rev-vdW-DF2 predicts that Al(EtCp)(CH3)2 adsorbed on Al-terminated Ni2Al3(10-11) (remark: an adsorbate's ring lies on the surface, and has nearly left its metal) has a shortest bond between an Al atom of the adsorbate and an Al atom of the surface of 2.67 angstrom, a minimum bond length from adsorbed-species carbon to surface aluminum of 2.07 angstrom, a longest aluminum-carbon bond length in the adsorbate of 2.37 angstrom and a r_max(C–C), adsorbate-internal bonds of 1.57 angstrom.